bare rutile TiO2(110), ordered monolayer of the phosphonic acid C18H39O3P (R-PO(OH)2 → RPO3H* + H*, R = octadecyl, H* on a surface anion), 3.49 molecules per nm², 2 per cell by r2SCAN+rVV10 on rev-vdW-DF2 geometries (remark: not checked against measurements; sensitive to the slab's thickness; protons moved, so the layer isn't quite the equation's product) → grafting energy per molecule from the vapour onto the ungrafted surface (favourable when negative) -4.09 eV
pristine m-HfO2(001), ordered monolayer of the phosphonic acid C6H2F5O3P (R-PO(OH)2 → RPO3H* + H*, R = pentafluorophenyl, H* on a surface anion), grafting density 2.53 molecules/nm², 2 per simulation cell by BEEF-vdW on rev-vdW-DF2 geometries (remark: not checked against measurements; the surface may rebuild to a lower form; protons moved, so the layer isn't quite the equation's product; includes a rearrangement of the surface) → grafting energy per molecule from the vapour onto the ungrafted surface (favourable when negative) -3.26 eV
bare MgO(100), ordered monolayer of the carboxylic acid C7H6O2 (R-COOH → RCOO* + H*, R = phenyl, H* on a surface anion), 3.79 molecules per nm², 2 per cell by BEEF-vdW on rev-vdW-DF2 geometries (remark: not checked against measurements) → grafting energy per molecule from the vapour onto the ungrafted surface (favourable when negative) -1.60 eV
pristine TiC(100), ordered monolayer of the phosphonic acid C12H27O3P (R-PO(OH)2 → RPO3H* + ½ H2, R = dodecyl), grafting density 3.06 molecules/nm², 2 per simulation cell by r2SCAN+rVV10 on rev-vdW-DF2 geometries (remark: not checked against measurements) → grafting energy per molecule from the vapour onto the ungrafted surface (favourable when negative) -2.72 eV, substrate workfunction (WF) before SAM deposition 4.55 eV
H-terminated (111) face of diamond, one H on every top C atom, ordered monolayer of the alkene C6H12 (C-H* + R-CH=CH2 → C-CH2CH2R*, R = butyl), grafting density 4.56 molecules/nm², 1 per simulation cell by optB88-vdW on rev-vdW-DF2 geometries (remark: not checked against measurements) → grafting energy per molecule from the vapour onto the ungrafted surface (favourable when negative) -0.77 eV
bare Ta(110), ordered monolayer of the amine C6H7N (R-NH2 → RNH2*, R = phenyl), 3.72 molecules per nm², 2 per cell by optB88-vdW on rev-vdW-DF2 geometries (remark: not checked against measurements; a ring has leant over, and binds through its carbons) → grafting energy per molecule from the vapour onto the ungrafted surface (favourable when negative) -1.63 eV
(111) face of bare platinum, ordered monolayer of the alkyne C8H6 (R-C≡CH → RCC* + ½ H2, R = phenyl), grafting density 5 molecules/nm², 2 per simulation cell by rev-vdW-DF2 (remark: not checked against measurements; includes a rearrangement of the surface) → grafting energy per molecule from the vapour onto the ungrafted surface (favourable when negative) -1.66 eV, area-normalised energy of reaction between the uncoated substrate and the vapour (negative when exothermic) -8.3 eV/nm²
bare WC(0001), ending in W, ordered monolayer of the amine C8H19N (R-NH2 → RNH2*, R = octyl), grafting density 4.55 molecules/nm², 1 per simulation cell by BEEF-vdW on rev-vdW-DF2 geometries (remark: not checked against measurements) → grafting energy per molecule from the vapour onto the ungrafted surface (favourable when negative) -1.31 eV, substrate workfunction (WF) before SAM deposition 5.09 eV
bare wurtzite ZnO(10-10), ordered monolayer of the thiol C11H24S (R-SH → RS* + H*, R = undecyl, H* on a surface anion), grafting density 4.47 molecules/nm², 3 per simulation cell by rev-vdW-DF2 (remark: not checked against measurements) → grafting energy per molecule from the vapour onto the ungrafted surface (favourable when negative) -2.58 eV, area-normalised energy of reaction between the uncoated substrate and the vapour (negative when exothermic) -11.5 eV/nm²
bare NiAl(110), ordered monolayer of the thiol C12H23F3S (R-SH → RS* + ½ H2, R = 12,12,12-trifluorododecyl), 3.46 molecules per nm², 2 per cell by BEEF-vdW on rev-vdW-DF2 geometries (remark: not checked against measurements) → grafting energy per molecule from the vapour onto the ungrafted surface (favourable when negative) -1.76 eV, substrate workfunction (WF) before SAM deposition 4.89 eV
(110) face of bare tungsten, ordered monolayer of the phosphonic acid C7H9O3P (R-PO(OH)2 → RPO3H* + ½ H2, R = benzyl), grafting density 4.72 molecules/nm², 2 per simulation cell by r2SCAN+rVV10 on rev-vdW-DF2 geometries (remark: not checked against measurements) → grafting energy per molecule from the vapour onto the ungrafted surface (favourable when negative) -3.24 eV, substrate workfunction (WF) before SAM deposition 5.01 eV
Si(111), with one OH on each top Si atom, ordered monolayer of the silanetriol C10H7F17O3Si (O-H* + R-Si(OH)3 → O-Si(OH)2R* + H2O, R = 1H,1H,2H,2H-perfluorodecyl), 2.23 molecules per nm², 2 per cell by BEEF-vdW on rev-vdW-DF2 geometries (remark: not checked against measurements; the silanes aren't cross-linked) → grafting energy per molecule from the vapour onto the ungrafted surface (favourable when negative) -1.51 eV